DFT results

scalar-relativistic LDA run on isolated system of one neutral argon atom and one neutral palladium atom, collision treated classically, repulsive wall only, lowest state found, as a function of relative translational energy (remark: not checked against measurements) finished: momentum-transfer cross section at 100 eV = 3.82 Å², momentum-transfer cross section at 300 eV = 2.38 Å², momentum-transfer cross section at 1000 eV = 1.30 Å², momentum-transfer cross section at 3000 eV = 0.636 Å²
scalar-relativistic Hartree-Fock run on isolated system of one neutral tantalum atom and one neutral thallium atom, collision treated classically, repulsive wall only, lowest state found, as a function of relative translational energy (remark: not checked against measurements) finished: momentum-transfer cross section at 100 eV = 5.95 Å², momentum-transfer cross section at 300 eV = 3.84 Å², momentum-transfer cross section at 1000 eV = 2.26 Å², momentum-transfer cross section at 3000 eV = 1.32 Å²
scalar-relativistic CCSD(T) run on isolated system of one neutral zirconium atom and one neutral indium atom, collision treated classically, repulsive wall only, lowest state found, as a function of relative translational energy (remark: not checked against measurements; less sure, as one determinant describes the pair poorly) finished: momentum-transfer cross section at 100 eV = 5.28 Å²
scalar-relativistic ωB97M-V run on isolated system of one neutral manganese atom and one neutral gallium atom, collision treated classically, repulsive wall only, lowest state found, as a function of relative translational energy (remark: not checked against measurements) finished: momentum-transfer cross section at 100 eV = 3.60 Å², momentum-transfer cross section at 300 eV = 2.18 Å², momentum-transfer cross section at 1000 eV = 1.12 Å², momentum-transfer cross section at 3000 eV = 0.578 Å²
scalar-relativistic CCSD(T) run on isolated system of one neutral nitrogen atom and one neutral hafnium atom, collision treated classically, repulsive wall only, lowest state found, as a function of relative translational energy (remark: not checked against measurements; less sure, as one determinant describes the pair poorly) finished: momentum-transfer cross section at 100 eV = 2.62 Å², momentum-transfer cross section at 300 eV = 1.63 Å², momentum-transfer cross section at 1000 eV = 0.841 Å², momentum-transfer cross section at 3000 eV = 0.402 Å²
scalar-relativistic ωB97M-V run on isolated system of one neutral indium atom and one neutral antimony atom, collision treated classically, repulsive wall only, lowest state found, as a function of relative translational energy (remark: not checked against measurements) finished: momentum-transfer cross section at 100 eV = 5.45 Å², momentum-transfer cross section at 300 eV = 3.59 Å², momentum-transfer cross section at 1000 eV = 2.05 Å², momentum-transfer cross section at 3000 eV = 1.11 Å²
scalar-relativistic ωB97M-V run on isolated system of one neutral magnesium atom and one neutral tin atom, collision treated classically, repulsive wall only, lowest state found, as a function of relative translational energy (remark: not checked against measurements) finished: momentum-transfer cross section at 100 eV = 3.77 Å², momentum-transfer cross section at 300 eV = 2.27 Å², momentum-transfer cross section at 1000 eV = 1.12 Å², momentum-transfer cross section at 3000 eV = 0.530 Å²
scalar-relativistic LDA run on isolated system of one neutral neon atom and one neutral krypton atom, collision treated classically, repulsive wall only, lowest state found, as a function of relative translational energy (remark: the same calculation in r2SCAN missed its lab check on noble gases' repulsion below 80 eV) finished: momentum-transfer cross section at 100 eV = 3.01 Å², momentum-transfer cross section at 300 eV = 1.73 Å², momentum-transfer cross section at 1000 eV = 0.847 Å², momentum-transfer cross section at 3000 eV = 0.381 Å²
scalar-relativistic CCSD(T) run on isolated system of one neutral iodine atom and one neutral hafnium atom, collision treated classically, repulsive wall only, lowest state found, as a function of relative translational energy (remark: not checked against measurements; less sure, as one determinant describes the pair poorly) finished: momentum-transfer cross section at 100 eV = 5.89 Å², momentum-transfer cross section at 300 eV = 3.72 Å², momentum-transfer cross section at 1000 eV = 2.09 Å²
scalar-relativistic ωB97M-V run on isolated system of one neutral phosphorus atom and one neutral rhodium atom, collision treated classically, repulsive wall only, lowest state found, as a function of relative translational energy (remark: not checked against measurements) finished: momentum-transfer cross section at 100 eV = 3.59 Å², momentum-transfer cross section at 300 eV = 2.29 Å², momentum-transfer cross section at 1000 eV = 1.17 Å², momentum-transfer cross section at 3000 eV = 0.568 Å²
scalar-relativistic LDA run on isolated system of one neutral magnesium atom and one neutral bismuth atom, collision treated classically, repulsive wall only, lowest state found, as a function of relative translational energy (remark: not checked against measurements) finished: momentum-transfer cross section at 100 eV = 4.12 Å², momentum-transfer cross section at 300 eV = 2.51 Å², momentum-transfer cross section at 1000 eV = 1.29 Å², momentum-transfer cross section at 3000 eV = 0.642 Å²
scalar-relativistic PBE0 run on an isolated pair of neutral C and Sc atoms, lowest electronic state found, classical scattering by the repulsive part of the potential, by centre-of-mass energy (remark: not checked against measurements) finished: momentum-transfer cross section at 100 eV = 1.91 Å², momentum-transfer cross section at 300 eV = 1.10 Å², momentum-transfer cross section at 1000 eV = 0.468 Å², momentum-transfer cross section at 3000 eV = 0.184 Å²
scalar-relativistic Hartree-Fock run on isolated system of one neutral palladium atom and one neutral osmium atom, collision treated classically, repulsive wall only, lowest state found, as a function of relative translational energy (remark: not checked against measurements) finished: momentum-transfer cross section at 100 eV = 5.04 Å², momentum-transfer cross section at 300 eV = 3.35 Å², momentum-transfer cross section at 1000 eV = 2.01 Å², momentum-transfer cross section at 3000 eV = 1.14 Å²
scalar-relativistic CCSD(T) run on isolated system of one neutral potassium atom and one neutral gold atom, collision treated classically, repulsive wall only, lowest state found, as a function of relative translational energy (remark: not checked against measurements; less sure, as one determinant describes the pair poorly) finished: momentum-transfer cross section at 3000 eV = 0.794 Å²
scalar-relativistic ωB97M-V run on isolated system of one neutral oxygen atom and one neutral calcium atom, collision treated classically, repulsive wall only, lowest state found, as a function of relative translational energy (remark: not checked against measurements) finished: momentum-transfer cross section at 100 eV = 2.06 Å², momentum-transfer cross section at 300 eV = 1.22 Å², momentum-transfer cross section at 1000 eV = 0.560 Å², momentum-transfer cross section at 3000 eV = 0.223 Å²
scalar-relativistic LDA run on isolated system of one neutral magnesium atom and one neutral barium atom, collision treated classically, repulsive wall only, lowest state found, as a function of relative translational energy (remark: not checked against measurements) finished: momentum-transfer cross section at 100 eV = 4.33 Å², momentum-transfer cross section at 300 eV = 2.37 Å², momentum-transfer cross section at 1000 eV = 1.18 Å², momentum-transfer cross section at 3000 eV = 0.555 Å²